Computed values

Calculations on Te$_2$Zr$_3$ (I4/mmm) with r²SCAN yield a formation energy from the elements of -0.8 eV per atom.
Calculations on O$_2$Zr (P2$_1$/m) with DD-r²SCANH with spin-orbit coupling yield an energy by which the lowest direct gap exceeds the band gap with the DD-r2SCANH functional of 0.00 eV.